Computed values

According to PBEsol+DMFT, a neutral Sc monovacancy in thiospinel Sc2MnS4 (simulation box of 28 atoms) (remark: not the ground state) has a largest lasting moment of a d shell in the paramagnet of 4.668 μB and a largest instantaneous moment of a d shell of 4.706 μB.
According to PBEsol+DMFT, a substitutional Mo impurity at the Al site (next to 8 Al and 3 Mn) in γ2-Mn5Al8 (1 out of 16) has a largest lasting moment of a d shell in the paramagnet of 2.361 μB and a largest instantaneous moment of a d shell of 2.897 μB.
According to PBEsol+DMFT, ordered Zr0.5Ti0.5TaN2 (Pmm2) has a largest lasting moment of a d shell in the paramagnet of 0.137 μB and a largest instantaneous moment of a d shell of 1.440 μB.
According to PBEsol+DMFT, Ti2ZnAl3(10-10) (P63/mmc) (t_film = 8.9 Å) has a largest lasting moment of a d shell in the paramagnet of 0.480 μB, a largest instantaneous moment of a d shell of 1.734 μB and a mass enhancement of the quasiparticles of 1.326.
At the PBEsol+DMFT level, a neutral Ti monovacancy in TiCrCo2 (P4/mmm) (simulation box of 32 atoms) shows a largest lasting moment of a d shell in the paramagnet of 3.034 μB and a largest instantaneous moment of a d shell of 3.416 μB.
At the PBEsol+DMFT level, L10 CoNi(110) (t_film = 6.9 Å) shows a largest lasting moment of a d shell in the paramagnet of 1.640 μB and a largest instantaneous moment of a d shell of 1.875 μB.
According to PBEsol+DMFT, Ru6CuIr2Co6 (Cm) (remark: not the ground state) has a largest lasting moment of a d shell in the paramagnet of 0.532 μB, a largest instantaneous moment of a d shell of 1.580 μB and a mass enhancement of the quasiparticles of 1.571.
According to PBEsol+DMFT, LaTi2Zn9 (R-3m) has a largest lasting moment of a d shell in the paramagnet of 0.817 μB and a largest instantaneous moment of a d shell of 1.896 μB.
According to PBEsol+DMFT, a neutral Ag monovacancy in AgMnInTe3 (P1) (simulation box of 36 atoms) has a largest lasting moment of a d shell in the paramagnet of 4.789 μB and a largest instantaneous moment of a d shell of 4.812 μB.
At the PBEsol+DMFT level, Heusler-type Mn3Si shows a largest lasting moment of a d shell in the paramagnet of 2.226 μB and a largest instantaneous moment of a d shell of 2.699 μB.
At the PBEsol+DMFT level, the (110) surface of MgNbCo2 (Fm-3m) (8.4 Å film) shows a largest lasting moment of a d shell in the paramagnet of 0.343 μB, a largest instantaneous moment of a d shell of 1.807 μB and a mass enhancement of the quasiparticles of 1.488.
At the PBEsol+DMFT level, a substitutional Cu impurity at the Fe site in FeIr3 (Pm-3m) (1 out of 8) shows a largest lasting moment of a d shell in the paramagnet of 1.157 μB and a largest instantaneous moment of a d shell of 2.163 μB.
According to PBEsol+DMFT, Zr substituting for Sc (10-fold site) in Sc2RuZn4 (P4/nmm) (1 in 8) has a largest lasting moment of a d shell in the paramagnet of 0.046 μB and a largest instantaneous moment of a d shell of 1.385 μB.
At the PBEsol+DMFT level, a neutral Fe-on-Sn antisite in Y3FeAl3Sn2 (P-62m) (27-atom cell) shows a largest lasting moment of a d shell in the paramagnet of 1.292 μB and a largest instantaneous moment of a d shell of 2.080 μB.
According to PBEsol+DMFT, TiPd2Zn3 (P4mm) has a largest lasting moment of a d shell in the paramagnet of 0.517 μB and a largest instantaneous moment of a d shell of 1.771 μB.
At the PBEsol+DMFT level, IrPt3Ni3(0001) (R-3) (t_film = 8.6 Å) shows a largest lasting moment of a d shell in the paramagnet of 0.413 μB, a largest instantaneous moment of a d shell of 1.076 μB and a mass enhancement of the quasiparticles of 1.646.
According to PBEsol+DMFT, ordered RhNiAs0.5P0.5 (P4mm) has a largest lasting moment of a d shell in the paramagnet of 0.040 μB and a largest instantaneous moment of a d shell of 1.193 μB.
At the PBEsol+DMFT level, Sc3Fe4Ge2Si2 (Immm) (remark: not the ground state) shows a largest lasting moment of a d shell in the paramagnet of 0.880 μB and a largest instantaneous moment of a d shell of 1.917 μB.
At the PBEsol+DMFT level, a (010)-oriented slab of Pt5Ni (t ≈ 12 Å, outermost Pt atoms replaced with Pd) shows a largest lasting moment of a d shell in the paramagnet of 0.543 μB, a largest instantaneous moment of a d shell of 1.049 μB and a mass enhancement of the quasiparticles of 1.494.
According to PBEsol+DMFT, Fe2Pd7 (Fmmm) has a largest lasting moment of a d shell in the paramagnet of 2.979 μB and a largest instantaneous moment of a d shell of 3.092 μB.
According to PBEsol+DMFT, ScTi2PtN(100) (I4/mcm) (t_film = 5.7 Å) has a largest lasting moment of a d shell in the paramagnet of 0.244 μB, a largest instantaneous moment of a d shell of 1.611 μB and a mass enhancement of the quasiparticles of 1.220.
At the PBEsol+DMFT level, 2H-CuAlO2 (P63/mmc) shows a largest lasting moment of a d shell in the paramagnet of 0.000 μB and a largest instantaneous moment of a d shell of 0.365 μB.
At the PBEsol+DMFT level, a substitutional Ga impurity at the Cr site in BaCrP2O7 (P-1) (1 out of 4) shows a largest lasting moment of a d shell in the paramagnet of 3.926 μB and a largest instantaneous moment of a d shell of 3.969 μB.
According to PBEsol+DMFT, a (101) film of TiHg (about 14 Å thick) has a largest lasting moment of a d shell in the paramagnet of 0.838 μB, a largest instantaneous moment of a d shell of 1.903 μB and a mass enhancement of the quasiparticles of 1.688.